Calculations on a (110) film of RhPt4 (about 9 Å thick ({210} on the underlying cubic axes), with Pd for the outermost Pt) with HSE06 yield a mean density of states in a window of roughly ±0.2 eV centred on EF of 0.755 states/eV per atom.
Calculations on the hcp Ag(101̄1) surface (space group P6₃/mmc, no. 194) (10.9 Å film) with EAM (force field) yield a surface energy per unit area of 0.67 J m⁻². In the lab, Ag (Fm-3m) shows a mean surface energy of 1.12 J/m² (solid at melting point).